CrMn₂GeN (space group I4/mcm) was studied in DFT-r2SCAN, where its elastic stiffness C11 equals 175 GPa, its elastic stiffness C12 equals 46.9 GPa, its elastic stiffness C13 equals 63.2 GPa, its elastic stiffness C33 equals 206 GPa, its elastic stiffness C44 equals 45.4 GPa and its elastic stiffness C66 equals 76.4 GPa.

Sc3Ni8In (space group R3m) was studied in DFT-r2SCAN, where its elastic stiffness C11 equals 257 GPa, its elastic stiffness C12 equals 117 GPa, its elastic stiffness C13 equals 103 GPa, its elastic stiffness C33 equals 266 GPa, its elastic stiffness C44 equals 60.3 GPa and its elastic stiffness C14 equals -16.3 GPa.